First-principles data

[HSEsol] HfW2N3 [P21/m]: average volume per atom = 10.3 A^3/atom
[HSEsol] BaNiPdP4 [I-4m2, No. 119], ε_[100] = -0.5%, uniaxial: near-Fermi-level density of states (DOS, window half-width ≈ 0.2 eV) = 0.241 states/eV per atom, elastic strain energy = 0.167 meV/atom, longitudinal stress in uniaxial tension (+) or compression (−) = -0.371 GPa